Simulation summary

Task: estimate the PBEsol result for Ni<sub>2</sub>RhLu<sub>3</sub> in P4/mmm (lattice fixed to that of Sc<sub>3</sub>RhNi<sub>2</sub>) (remark: without LO-TO splitting).
Answer: highest-frequency Γ mode without LO–TO splitting 187 cm-1

Q: What does HSE06 give for ZnCaSrTe<sub>3</sub> in Cmcm?
A: The hole effective mass (harmonic mean over directions) is 0.437 m₀ and the Γ-point frequency of the computational cell's topmost phonon branch is 201.0 cm-1.

Q: What does r2SCAN give for SnCd<sub>2</sub>Ti in P4/mmm?
A: The mean atomic volume is 20.0 A^3/atom.

Task: estimate the HSE06 result for LiK<sub>2</sub>Sb in F-43m.
Answer: calculated bandgap energy 1.66 eV

Task: estimate the rev-vdW-DF2 result for Ga<sub>2</sub>InTeSSe in Cm.
Answer: hole effective mass (harmonic mean over directions) 0.734 m₀

Task: estimate the PET-MAD-S 1.6 (machine-learned potential) result for Pd<sub>6</sub>MgCa in P4/mmm.
Answer: bulk modulus B<sub>0</sub> 110 GPa

Q: What does LAK give for BeZnGeSiAs4 in I-4 (remark: doubtful: it includes the strain energy of another functional's geometry)?
A: The formation energy is -0.23 eV atom⁻¹.

Q: What does r2SCAN+D3(BJ) give for ordered In<sub>0.6</sub>Al<sub>0.4</sub>As in Imm2?
A: The m<sub>e</sub>* is 0.07 m₀.